Task: estimate the rVV10 result for C₁₀H₁₀Cl₄N₂Pt in C2/m, #12.
Answer: lowest optical phonon at the zone centre (negative if imaginary) 40.87 cm⁻¹

Task: estimate the PET-OMat-S (machine-learned potential) result for Fe₃AlB₄ in Pmmm, #47.
Answer: lowest optical phonon at the zone centre (negative if imaginary) 138.5 cm⁻¹

Q: What does r2SCAN give for galena (PbS) in Fm-3m (+1% biaxial strain in the (110) plane)?
A: The lowest optical phonon at the zone centre (negative if imaginary) is -26.15 cm⁻¹.

Task: estimate the MACE-MPA-0 (machine-learned potential) result for Lu₆O₆SeS₂ in P-31m, #162.
Answer: lowest optical phonon at the zone centre (negative if imaginary) 86.16 cm⁻¹

Task: estimate the LDA result for ZrIn₆ in Fm-3m, #225.
Answer: lowest optical phonon at the zone centre (negative if imaginary) 17.03 cm⁻¹

Task: estimate the PBEsol result for NbCu3 in Fm-3m.
Answer: lowest optical phonon at the zone centre (negative if imaginary) 172.3 cm⁻¹, reflectance at 589 nm 54.84 %, refractive index at 589 nm 2.694, extinction coefficient at 589 nm 3.196, refractive index at 193 nm 1.517 and extinction coefficient at 193 nm 2.394

Q: What does PET-OMat-S (machine-learned potential) give for Ni₃Au₂Ga in Cmmm, #65?
A: The lowest optical phonon at the zone centre (negative if imaginary) is 81.87 cm⁻¹.

Q: What does r2SCAN give for lithium gallium nitride in Ia-3, #206 ((110) biaxial strain, ε = -2%)?
A: The lowest optical phonon at the zone centre (negative if imaginary) is 156.7 cm⁻¹, the mean electronic relative permittivity is 4.686 and the long-wavelength refractive index (mean over directions) is 2.165.

Task: estimate the EAM (force field) result for Fe₃CoPdNi in P4mm, #99 (remark: doubtful: it relaxed to a cell whose proportions differ from the given one's by over 8%).
Answer: lowest optical phonon at the zone centre (negative if imaginary) 117.9 cm⁻¹

Task: estimate the HSE06 result for MgLuCu2 in P4/mmm.
Answer: lowest optical phonon at the zone centre (negative if imaginary) 105.4 cm⁻¹

Task: estimate the Stillinger-Weber (force field) result for Cd₆SSe₄Te in P3m1, #156.
Answer: lowest optical phonon at the zone centre (negative if imaginary) 32.70 cm⁻¹

Task: estimate the HSE12s result for Nb₃MoAl₂C₂ in P3m1, #156.
Answer: lowest optical phonon at the zone centre (negative if imaginary) 87.55 cm⁻¹

Q: What does MACE-MPA-0+D3(BJ) (machine-learned potential) give for BeZn₃SeTe₃ in Amm2, #38?
A: The lowest optical phonon at the zone centre (negative if imaginary) is 40.72 cm⁻¹.

Task: estimate the PET-OMat-S (machine-learned potential) result for NbB12 in Fm-3m.
Answer: lowest optical phonon at the zone centre (negative if imaginary) -111.5 cm⁻¹

Q: What does PET-OMat-S (machine-learned potential) give for TaFeIrNi in Pmmm, #47?
A: The lowest optical phonon at the zone centre (negative if imaginary) is 125.4 cm⁻¹.

Q: What does PET-OMat-S (machine-learned potential) give for SrPdS in I4₁md, #109?
A: The lowest optical phonon at the zone centre (negative if imaginary) is 60.01 cm⁻¹.